vdW-DF-cx gives Co1 Hf1 Ni1 Si2 (No. 119) (uniaxial [110] strain of +1%) a N(E) within ~0.2 eV of EF of 0.765 states/eV per atom and a maximum local spin moment of 0.001 μ_B.
DFT (PBEsol) predicts that hcp Pt (P63/mmc) has a N(E) within ~0.2 eV of EF of 1.875 states/eV per atom and an average Fermi velocity of 3.774 10⁵ m/s.
LDA (VWN) predicts that a 2D sheet of Ga1 Na1 Se2 (fixed InGaSe2 cell) has a N(E) within ~0.2 eV of EF of 1.239 states/eV per atom.
r2SCAN meta-GGA gives Si5 Sn3 (No. 156) a N(E) within ~0.2 eV of EF of 0.042 states/eV per atom.
r2SCAN meta-GGA predicts that C2 Hf3 N2 V1 (No. 156) has a N(E) within ~0.2 eV of EF of 0.661 states/eV per atom.
RPBE predicts that cubic perovskite strontium cobaltate (-0.5% (001) biaxial strain) has a N(E) within ~0.2 eV of EF of 0.693 states/eV per atom, a spin polarization P close to the Fermi level of -75.57 % and a maximum local spin moment of 1.753 μ_B. In the lab, unstrained SrCoO3 (cubic perovskite, Pm-3m) shows an ordered moment of 2.1 μB (polycrystal, for Co, electrochemical synthesis).
DFT (PBE) gives Nb1 O4 Ti1 (No. 119) (-0.8% (001) biaxial strain) a N(E) within ~0.2 eV of EF of 0.599 states/eV per atom, a spin polarization P close to the Fermi level of 74.33 %, a maximum local spin moment of 0.459 μ_B, an energy relative to the unstrained structure of 1.292 meV per atom and an average in-plane normal stress (+ tensile, − compressive) of -1.881 GPa.
DFT (PBEsol) gives IrRhPd2 (C2/m) (-2% uniaxial strain along [001]) a N(E) within ~0.2 eV of EF of 1.449 states/eV per atom, an average Fermi velocity of 3.432 10⁵ m/s, an energy relative to the unstrained structure of 5.844 meV per atom and an applied uniaxial stress (σ > 0 for tension) of -6.690 GPa.
revPBE gives IrCu2Al3 (Fmm2) (at 6 GPa) a N(E) within ~0.2 eV of EF of 0.330 states/eV per atom.
DFT-LDA gives nickel monosilicide (No. 59) (uniaxial [010] strain of +2.4%) a N(E) within ~0.2 eV of EF of 0.262 states/eV per atom, an average Fermi velocity of 5.789 10⁵ m/s, an energy relative to the unstrained structure of 1.395 meV per atom and an applied uniaxial stress (σ > 0 for tension) of 1.727 GPa.
PW91 predicts that Ga1 Mn1 Y1 (No. 129) has a N(E) within ~0.2 eV of EF of 0.905 states/eV per atom, a spin polarization P close to the Fermi level of -43.75 % and a maximum local spin moment of 2.402 μ_B.
DFT (PBE) predicts that Lu2RuCoC2 (Pmmm) has a N(E) within ~0.2 eV of EF of 0.547 states/eV per atom.
DFT (PBEsol) predicts that LiFeAs (P4/nmm) has a N(E) within ~0.2 eV of EF of 0.613 states/eV per atom, a spin polarization P close to the Fermi level of -39.29 % and a maximum local spin moment of 0.336 μ_B.
DFT (PBEsol) predicts that C1 N2 Nb1 Ta2 (No. 6) has a N(E) within ~0.2 eV of EF of 0.219 states/eV per atom.
DFT (PBE) predicts that Al3 Co1 (No. 166) has a N(E) within ~0.2 eV of EF of 0.479 states/eV per atom, an average Fermi velocity of 5.164 10⁵ m/s, a spin polarization P close to the Fermi level of -22.01 % and a maximum local spin moment of 0.600 μ_B.
DFT (PBE) gives Co2 Ni1 Si3 V3 (No. 156) (+1.6% uniaxial deformation along [1-100], cell otherwise fixed) a N(E) within ~0.2 eV of EF of 0.472 states/eV per atom, a spin polarization P close to the Fermi level of 42.32 %, a maximum local spin moment of 0.531 μ_B, an energy relative to the unstrained structure of 2.750 meV per atom and an applied uniaxial stress (σ > 0 for tension) of 4.199 GPa.
rSCAN predicts that Ti2TaRu3 (P4/mmm) has a N(E) within ~0.2 eV of EF of 0.461 states/eV per atom.
DFT (PBEsol) gives Al7 Ni1 (No. 187) a N(E) within ~0.2 eV of EF of 0.395 states/eV per atom.
DFT-LDA gives Nb1 S3 Te1 W1 (No. 156) a N(E) within ~0.2 eV of EF of 0.712 states/eV per atom.
DFT (PBE) predicts that O4 Ta1 Ti1 (No. 65) has a N(E) within ~0.2 eV of EF of 0.524 states/eV per atom, a spin polarization P close to the Fermi level of 58.09 % and a maximum local spin moment of 0.504 μ_B.
DFT (PBEsol) gives C1 Si1 Ti2 (No. 59) (under an applied pressure of 3 GPa) a N(E) within ~0.2 eV of EF of 0.383 states/eV per atom.
vdW-DF gives Hf1 Pt2 Se6 (No. 164) (+1% uniaxial deformation along [1-100], cell otherwise fixed) a N(E) within ~0.2 eV of EF of 0.112 states/eV per atom.
rev-vdW-DF2 predicts that Ga1 In1 Te2 (No. 108) has a N(E) within ~0.2 eV of EF of 0.093 states/eV per atom and an energy relative to the P3m1 phase of -2.30 meV per atom.
DFT-LDA predicts that MoVSeTe3 (P3m1) has a N(E) within ~0.2 eV of EF of 0.397 states/eV per atom, a spin polarization P close to the Fermi level of -35.67 % and a maximum local spin moment of 0.697 μ_B.